First-principles data

α-cristobalite SiO2(101) surface with 4.9 single silanol groups per nm², band of the umbrella of CH3 bonded to N (6 modes per cell) at the reacting site after the step O-SiMe3* + Sn(NMe2)4 → O-Sn(NMe2)3* + SiMe3(NMe2) (earlier: SiMe3(NMe2) binds at O-H and loses NMe2 as HNMe2), 1.6 nm² cell by DFT-PBEsol (remark: not checked against measurements; the product may have lower forms) -> infrared intensity (per cell, field normal to the surface) 2.4 km/mol
bare silicon (001) surface with a 2×1 reconstruction, band of the Si-P stretch of PH2 bonded to Si (mixed with the motion of the slab's own bonds; one mode per cell) at the reacting site after the step PH3(g) → PH2* + H* (at the two atoms of one dimer (bare Si and bare Si)), 2.4 nm² cell by r2SCAN+rVV10 (remark: not checked against measurements; the product may have lower forms) -> infrared intensity (per cell, field normal to the surface) 2.4 km/mol
bare (111)-oriented Ir, band of the bend of IrH bonded to 9 Ir (the lower in wavenumber of 2 such; 3 modes per cell) at the reacting site after the step H2 → H* + H* (H2 dissociates at a bond to H), 1.0 nm² cell by rev-vdW-DF2 (remark: not checked against measurements; the product may have lower forms) -> infrared intensity (per cell, field normal to the surface) 0.0 km/mol
bare (0001)-oriented Ru, band of the C-O stretch of CO bonded to W (the higher in wavenumber of 2 such; one mode per cell) at the reacting site before the step W(CO)5* → W(CO)4* + CO* (earlier: W(CO)6 dissociates at its bond to CO), 1.0 nm² cell by r2SCAN+rVV10 (remark: not checked against measurements) -> infrared intensity (per cell, field normal to the surface) 700 km/mol
a-InGaZnO4 (6.9 OH/nm²), band of the Ga-O stretch of O bonded to Ga and Si (one mode per cell) at the reacting site before the step O-H* + O-SiH2(NEt2)* → (O)2SiH2* + HNEt2 (earlier: SiH2(NEt2)2 binds at O-H and loses NEt2 as HNEt2), 1.2 nm² cell by r2SCAN+rVV10 (remark: not checked against measurements; one small patch, and a learned potential made the glass) -> infrared intensity (per cell, field normal to the surface) 9.9 km/mol
pristine α-Al2O3(0001), band of the symmetric Si-C stretch of CH3 bonded to Si (mixed with the Al-O stretch of O bonded to three Al and Si; one mode per cell) at the reacting site after the step SiMe3(NMe2) → SiMe3* + NMe2*, 1.4 nm² cell by DFT-PBEsol (remark: not checked against measurements; other bonds also changed, which the equation doesn't show; the product may have lower forms; rough, from few k-points) -> infrared intensity (per cell, summed over both in-plane directions) 27 km/mol
β-Si3N4(0001) with 6.0 NH2 and 6.0 NH per nm², band of the bend of CH bonded to two C and Ru (mixed with the C-C stretch of CH bonded to two C and Ru; the 2nd highest in wavenumber of 4 such; 2 modes per cell) at the reacting site after the step N-H* + RuCp2 → N-Ru(C5H5)* + CpH, 1.5 nm² cell by DFT-PBEsol (remark: not checked against measurements; the product may have lower forms; rough, from few k-points) -> infrared intensity (per cell, summed over both in-plane directions) 2.8 km/mol
bare (111)-oriented Rh, band of the rock of NH2 bonded to N and Rh (mixed with the twist of NH2 bonded to N and Rh; bend of NH bonded to N and two Rh; one mode per cell) at the reacting site after the step N2H4 → NHNH2* + H* (N2H4 dissociates at a bond to H), 1.0 nm² cell by r2SCAN+rVV10 (remark: not checked against measurements; the product may have lower forms) -> infrared intensity (per cell, field normal to the surface) 0.0 km/mol
bare Mo(110), band of the rock of CH3 bonded to three Mo (mixed with the symmetric Mo-C stretch of CH3 bonded to three Mo; the lower in wavenumber of 2 such; one mode per cell) at the reacting site before the step Me* → CH2* + H* (earlier: Me is adsorbed alone), 1.1 nm² cell by r2SCAN+rVV10 (remark: not checked against measurements) -> infrared intensity (per cell, field normal to the surface) 0.0 km/mol
adsorbate-free Ge(100) with tilted dimers in a p(2×2) arrangement, band of the skeletal bend at N bonded to two C, Ge and Hf (mixed with the Ge-N stretch of N bonded to two C, Ge and Hf; skeletal bend at Hf bonded to two Ge and three N; the 2nd highest in wavenumber of 3 such; 3 modes per cell) at the reacting site after the step Hf(NEtMe)4 → Hf(NEtMe)3* + NEtMe*, 1.3 nm² cell by rev-vdW-DF2 (remark: not checked against measurements; the product may have lower forms) -> infrared intensity (per cell, field normal to the surface) 7.6 km/mol
bare Cu(100), band of the antisymmetric C-H stretch of CH3 bonded to Si (6 modes per cell) at the reacting site after the step SiMe3(NMe2) → SiMe3* + NMe2*, 1.0 nm² cell by r2SCAN+rVV10 (remark: not checked against measurements; the product may have lower forms) -> infrared intensity (per cell, field normal to the surface) 20 km/mol
bare Al(111), band of the Al-Mo stretch of Mo bonded to four Al, two Cl and O (mixed with the motion of the slab's own bonds; one mode per cell) at the reacting site after the step MoO2Cl2 → MoOCl2* + O*, 1.1 nm² cell by rev-vdW-DF2 (remark: not checked against measurements; the product may have lower forms; less sure, as it couples to atoms that were held) -> infrared intensity (per cell, field normal to the surface) 3.5 km/mol
hydroxylated m-HfO2(001) with 7.6 bridging OH/nm², band of the O-H stretch of OH bonded to two Hf (one mode per cell) at the reacting site before the step O-H* + (O)2HfCl2* → (O)3HfCl* + HCl (earlier: HfCl4 binds at O-H and loses Cl as HCl, then the grafted group loses Cl as HCl to another O-H; one surface proton had also moved), 1.1 nm² cell by r2SCAN+rVV10 (remark: not checked against measurements) -> infrared intensity (per cell, field normal to the surface) 7.2 km/mol